Simulation summary

We ran r2SCAN + Landauer transport on interstitial C at the (8 -9 1 5)/(4 -3 -1 -15) asymmetric grain boundary (86°) of hcp Ru (MLIP stability rank 62/84 (rank 1 most stable), solute coverage 0.97 atoms/nm²) (remark: this method missed its lab check on pure metals' clean boundaries) and found that its excess specific resistance relative to the clean boundary is 0.028 fΩ m², its RA product is 0.842 fΩ m², its electron reflection coefficient R (mean), (8 -9 1 5) side incidence is 55.1 %, its electron reflection coefficient R (mean), (4 -3 -1 -15) side incidence is 60.9 % and its areal Landauer conductance is 0.6887 ×10¹⁵ S/m².